compound & system & functional & remark & defect magnetic moment μ in the q = +1 state [μB] & defect magnetic moment μ in the q = 0 state [μB] \\
\hline
diamond cubic silicon & zinc–germanium complex (Zn_{Si}–Ge_{Si}) & HSE & another spin is within 0.1 eV & 3 & 2 \\